Simulation summary

Calculations on CuNi4W [F-43m, No. 216] with PBEsol yield a directionally averaged bare plasma frequency of 3.171 eV, a product of resistivity and electron mean free path, averaged over directions of 10.94 10⁻¹⁶ Ω m², a Voigt-Reuss-Hill Poisson ratio ν_VRH of 0.302, a polycrystalline longitudinal sound velocity of 5.867 km/s, an isotropic aggregate VS of 3.122 km/s and a Debye characteristic temperature from elastic data of 462.0 K.

With r2SCAN, we obtain for CuSr2 [I4/mmm, No. 139] a directionally averaged bare plasma frequency of 4.130 eV, a basal-plane Drude plasma energy ħω_p of 4.051 eV, a Drude ħω_p (c-axis component) of 4.285 eV, a product of resistivity and electron mean free path, averaged over directions of 15.91 10⁻¹⁶ Ω m², a (ρλ)_ab of 15.37 10⁻¹⁶ Ω m² and a c-axis resistivity–mean free path product of 17.11 10⁻¹⁶ Ω m².